DFT results

Cu2MgSnS4(001) surface (I-42m, no. 121) by r2SCAN+rVV10 (remark: may be polar) => surface energy per unit area 1.25 J m-2
Ni4ZnGa6Ge2(02-21) surface (R-3m, no. 166), spin polarisation off by DFT (r2SCAN) => surface energy per unit area 0.88 J m-2
Zn2AuInS4(11-26) surface (R-3m, no. 166) by DFT (r2SCAN) => surface energy per unit area 0.58 J m-2
Ag2HgSnS4(001) surface (I-4, no. 82) by r2SCAN+rVV10 (remark: may be polar) => surface energy per unit area 0.52 J m-2
La2Pd5Si2(113) surface (P4/mmm, no. 123) by DFT (r2SCAN) => surface energy per unit area 1.24 J m-2
Sc3RuBr4(100) surface (P21/m, no. 11) by r2SCAN+rVV10 => surface energy per unit area 0.11 J m-2
La3YTe6 (R3), (01-12) surface by r2SCAN+rVV10 => surface energy per unit area 0.47 J m-2
Pb4Pt3Sn5O24(20-1) surface (P2, no. 3) by r2SCAN+rVV10 => surface energy per unit area 1.40 J m-2
PaNi5 (P6/mmm), (11-21) surface by DFT (r2SCAN) => surface energy per unit area 2.17 J m-2
Hf2TiNbC4(111) surface (P2/m, no. 10) by DFT (r2SCAN) => surface energy per unit area 1.67 J m-2
Ba3GeI2(001) surface (C2/m, no. 12) by DFT (r2SCAN) => surface energy per unit area 0.28 J m-2
Na2NbSi4O11 (I4/m), (130) surface by DFT (r2SCAN) => surface energy per unit area 1.23 J m-2
ZnIn2GeP4(211) surface (I-42m, no. 121) by r2SCAN+rVV10 => surface energy per unit area 0.95 J m-2
Ta2Pt2C(0001) surface (P-3m1, no. 164) by DFT (r2SCAN) => surface energy per unit area 1.33 J m-2
TiMoN2(101) surface (Imm2, no. 44) by DFT (r2SCAN) => surface energy per unit area 2.95 J m-2
Ca2Pd3Ag14(02-21) surface (R-3m, no. 166) by DFT (r2SCAN) => surface energy per unit area 1.01 J m-2
Ga2(CN2)3(10-11) surface (R-3c, no. 167) by DFT (r2SCAN) => surface energy per unit area 0.46 J m-2
Sc2MgHfAs4(001) surface (I4/mmm, no. 139) by DFT (r2SCAN) => surface energy per unit area 0.69 J m-2
Ba4Sb2Te(101) surface (Pnma, no. 62) by r2SCAN+rVV10 (remark: may be polar) => surface energy per unit area 0.57 J m-2
V3O (P42/mnm), (210) surface by DFT (r2SCAN) => surface energy per unit area 2.19 J m-2
CsIr2Si2(001) surface (I4/mmm, no. 139) by DFT (r2SCAN) => surface energy per unit area 0.35 J m-2
Cs2K2Sr2Ti3Ta2O14F2(100) surface (Fmm2, no. 42) by r2SCAN+rVV10 => surface energy per unit area 0.18 J m-2
Ta3Co3GaSb2 (Imm2), (101) surface, no spin by DFT (r2SCAN) => surface energy per unit area 1.81 J m-2
K3Sc7Zr3S15(20-3) surface (Cm, no. 8) by DFT (r2SCAN) => surface energy per unit area 0.51 J m-2
Ba3SrGe2(100) surface (P21/m, no. 11) by DFT (r2SCAN) => surface energy per unit area 0.46 J m-2
Mg2RhCuSb2(100) surface (P-4m2, no. 115) by DFT (r2SCAN) => surface energy per unit area 1.02 J m-2
CuGaTe2(100) surface (Pna21, no. 33) by r2SCAN+rVV10 => surface energy per unit area 0.47 J m-2
WMo2Fe3Ge3(11-20) surface (P3m1, no. 156), spin polarisation off by DFT (r2SCAN) => surface energy per unit area 2.79 J m-2
B4C(201) surface (Cm, no. 8) by DFT (r2SCAN) (remark: may be polar) => surface energy per unit area 3.62 J m-2
Tc3Co(30-31) surface (P63/mmc, no. 194) by DFT (r2SCAN) => surface energy per unit area 2.98 J m-2
MnCo2(110) surface (I4/mmm, no. 139) by DFT (r2SCAN) => surface energy per unit area 2.49 J m-2
Zn3SbTe2 (Cmc21), (130) surface by r2SCAN+rVV10 => surface energy per unit area 0.36 J m-2